Pm-3m MgPd(110) on F-43m AlSb(110) by r²SCAN+rVV10 -> d$_{min}$ (film–substrate) 2.46 Å, interface dipole potential -0.34 eV
Mg$_2$NF (001) [I4$_1$/amd] with a TaIr$_3$ (100) [Pm-3m] overlayer by r²SCAN+rVV10 (remark: this method failed a lab check: work of separation) -> work of separation per unit area 1.96 J m-2
Ta$_{0.6}$Y$_{0.4}$O$_{2.1}$/1L MoTe$_2$ interface by r²SCAN with hybrid band edges (remark: a learned potential made the glass; this method failed its lab check) -> CBO (insulator − the semiconductor) 1.229 eV, VBO (semiconductor − the insulator) 3.156 eV
Pnma PtGe(011) on P42/mnm SnO2(101) by r²SCAN+rVV10 -> d$_{min}$ (film–substrate) 1.82 Å, interface dipole potential -0.89 eV
GeO$_2$ (10-10) [P3$_1$21] with a V$_3$B$_2$ (100) [P4/mbm] overlayer by r²SCAN+rVV10 with HSE06 band edges (remark: this method failed a lab check: a barrier's change between two metals on one substrate) -> electron barrier height 0.89 eV, hole barrier height 4.54 eV
4H SiC (0001)A with a CuMnAs (110) [P4/nmm] overlayer by r²SCAN+rVV10 -> d$_{min}$ (film–substrate) 1.84 Å, interface dipole potential -1.75 eV
CaAg (001) [Cmcm] with a ZrTe$_3$ (001) [P2$_1$/m] overlayer by r²SCAN+rVV10 -> work of separation per unit area 1.60 J m-2, d$_{min}$ (film–substrate) 2.87 Å, V$_{CPD}$ 1.69 eV
SnS (100) [Pnma] with a Ni$_3$Sn$_4$ (20-1) [C2/m] overlayer by r²SCAN+rVV10 (remark: this method failed a lab check: work of separation) -> work of separation per unit area 0.84 J m-2
HfSiO$_4$ (110) [I4$_1$/amd] with a Tc (10-11) [P6$_3$/mmc] overlayer by r²SCAN+rVV10 with HSE06 band edges (remark: this method failed a lab check: a barrier's change between two metals on one substrate) -> electron barrier height 2.47 eV, hole barrier height 4.82 eV
SnS2 on MoTe2 by r²SCAN+rVV10 with HSE06 band edges (remark: unreliable, as it has next to no gap; this method failed a lab check: barrier for holes) -> VBO (bottom layer − the top layer) 2.254 eV
Pb (111) on a W-ended W$_2$B (001) substrate by r²SCAN+rVV10 -> interface separation energy 2.44 J m-2, adhesion work (no more than twice the surface energy of the metal) 0.93 J m-2, contact angle (CA) 0 deg, interfacial distance 2.37 Å
P21/m HfS3(001) on I-42m Cu2ZnSiTe4(001) by r²SCAN+rVV10 with HSE06 band edges -> VBO (film − the substrate) -1.55 eV, CBO (film − the substrate) -0.49 eV
CdSiAs$_2$ (110) [I-42d]/GaAs (110) [F-43m] junction by HSE06 (remark: not checked against measurements) -> VBO (film − the substrate) -0.18 eV, CBO (film − the substrate) -0.05 eV
Zn(0001) on InTaO4(010) (wolframite structure) by r²SCAN+rVV10 (remark: this method failed a lab check: a work of adhesion's change between two substrates) -> interface separation energy 0.75 J m-2, adhesion work (no more than twice the surface energy of the metal) 0.75 J m-2, contact angle (CA) 73 deg
YAs on AlGaAs2(110) by r²SCAN -> interfacial energy 0.59 J m-2
Tl(0001) on YF3(010) (β-YF3 structure) by r²SCAN+rVV10 (remark: this method failed a lab check: a work of adhesion's change between two substrates) -> interface separation energy 0.27 J m-2, adhesion work (no more than twice the surface energy of the metal) 0.27 J m-2, contact angle (CA) 115 deg
HfO$_2$ with a crystalline MoZrC$_2$ metal gate, with 7 interfacial O atoms per nm² by r²SCAN (remark: a learned potential made the glass) -> metal work function after separation from the dielectric 5.308 eV
P in place of Ge or Si at the interface of CoSi2(001) on Si0.5Ge0.5(001), 1.62×10¹⁴ per cm² by HSE06 (remark: the contact is strongly strained; an idealized interface; the same calculation in r2SCAN failed its lab check) -> energy for Ge-site substitution in the Si$_{0.5}$Ge$_{0.5}$ interior with respect to the main interfacial site 1.23 eV, ΔE vs. main interface site (Si site, 3rd atomic layer of Si$_{0.5}$Ge$_{0.5}$) 0.87 eV, relative energy E$_{rel}$ at the silicon site in the 1st atomic plane of CoSi$_2$ (main interface site taken as zero) 0.00 eV, energy for Si-site substitution in the CoSi$_2$ interior with respect to the main interfacial site 0.47 eV
Ru (0001) on a Li-ended LiAlO$_2$ (101) substrate by r²SCAN+rVV10 -> interfacial distance 2.05 Å
Ag (111) on a BaO-ended BaSnO$_3$ (001) substrate by r²SCAN+rVV10 -> interfacial distance 2.96 Å
V$_2$O$_5$ (001) [P2$_1$/m] with an YAg (100) [Pm-3m] overlayer by r²SCAN+rVV10 (remark: this method failed a lab check: work of separation) -> work of separation per unit area 5.42 J m-2
Rh (001) on an anatase-structured TiO$_2$ (001) substrate by r²SCAN+rVV10 -> interfacial distance 1.71 Å
CuAlSe$_2$ (101) [I-42d] with a ZnGeAs$_2$ (101) [I-42d] overlayer, coincidence cell 2 by r²SCAN+rVV10 -> work of separation per unit interface area 0.71 J m-2, closest approach of atoms across the junction 2.41 Å, interface dipole energy -0.51 eV
AcH$_2$ (111) [Fm-3m] with a PrMg$_2$ (111) [Fd-3m] overlayer by r²SCAN+rVV10 -> work of separation per unit area 1.12 J m-2, d$_{min}$ (film–substrate) 2.13 Å, V$_{CPD}$ 1.47 eV
Bi$_2$TeO$_5$ (100) [Aem2] with a CoB (210) [Pnma] overlayer by r²SCAN+rVV10 with HSE06 band edges (remark: this method failed a lab check: a barrier's change between two metals on one substrate) -> electron barrier height 0.72 eV, hole barrier height 2.37 eV
amorphous Sc0.5Si0.5O1.5N0.17 on GaN by r²SCAN (remark: a learned potential made the glass) -> insulator density 2.927 g/cm^3, insulator ε$_∞$ 3.142
Cmcm NiB(010) on Fm-3m HfO2(111) by r²SCAN+rVV10 -> d$_{min}$ (film–substrate) 2.04 Å, interface dipole potential 0.62 eV
AlGaN$_2$ (10-10) covered by Pt$_3$Si by r²SCAN -> interfacial energy 1.16 J m-2
bilayer with SnS$_2$ on top of SbI$_3$ by r²SCAN+rVV10 with HSE06 band edges (remark: this method failed a lab check: barrier for holes) -> VBO (bottom layer − the top layer) 0.919 eV
I-42m Cu2WS4(001) on Cmc21 SrBi2Ta2O9(100) by r²SCAN+rVV10 -> work of separation per unit area 0.31 J m-2, d$_{min}$ (film–substrate) 3.00 Å, interface dipole potential -0.72 eV
3C-SiC (110) covered by Zr$_5$Ge$_3$ by r²SCAN with HSE06 band edges (remark: this method failed its lab check) -> electron barrier height 0.83 eV, hole barrier height 1.39 eV
Pnma MoGe2(101) on Pnma ScAlO3(001) by r²SCAN+rVV10 (remark: this method failed a lab check: work of separation) -> work of separation per unit area 1.44 J m-2